compound & system & functional & remark & length of the new Ge-H bond in the product [Å] \\
\hline
(2×1)-reconstructed Ge(100) surface with each dimer atom capped by a single H & etch step (*Ge)Ge(OH)3 + H2O(g) + NH3(g) → *GeH + Ge(OH)4(g) + NH3(g) (H2O breaking the last Ge-Ge back bond, with NH3 as the proton's relay; once the site has reacted with 2 H2O), 1.28 nm² cell & r2SCAN+rVV10 & may include the relief of strain in an etched pit & 1.54 \\